Calculated properties

Crystal  Symmetry  Method  Average plasma frequency [eV]
Ho2Rh3In  No. 166  r²SCAN, from the Fermi surface  3.86
SrCu2Al9  No. 141  r²SCAN, from the Fermi surface  4.41